Crystal, Symmetry, Method, Remark, net magnetic moment μ [μ_B/atom]
MgFe2Ir4Al, P4/mmm, r2SCAN, -, 1.13
rhombohedral Hf7 N8, "R-3m, #166", r²SCAN+rVV10, -, 0.00
hexagonal In, "P-6m2, #187", r²SCAN+rVV10, -, 0.00
Ba2AuO3, Immm, r²SCAN+rVV10, -, 0.00
tetragonal B2 Cu1 O4, "I-4, #82", r²SCAN+U, -, 0.00
orthorhombic Ir2 Nd2 O7, "Imm2, #44", r2SCAN, 4f moments left out, 0.00
tetragonal Pd1 Se3 Si1, "P4212, #90", rev-vdW-DF2, -, 0.00
orthorhombic ordered NiGe0.5Si0.5, "Pmn21, #31", r2SCAN, -, 0.00
TaSeCl, C2/m, vdW-DF-cx, -, 0.00
triclinic Ge31 S1 Si16 Sn15 Tc1, "P1, #1", r2SCAN, the magnetic order is undecided, 0.05
trigonal B1 In1 Pd8, "P3m1, #156", r2SCAN, -, 0.00
orthorhombic Cd1 Se2 Sn1, "Pnma, #62", r2SCAN, -, 0.00
rhombohedral Cu4 Pd3, "R-3m, #166", r2SCAN, -, 0.00
half-Heusler VNiSb, -, r2SCAN, -, 0.67
hexagonal Cd1 Hf2 N3 Zr2, "P63/mmc, #194", r2SCAN, -, 0.00
orthorhombic Ca1 Si2 Sm1, "Pmmn, #59", r2SCAN, 4f moments left out, 0.00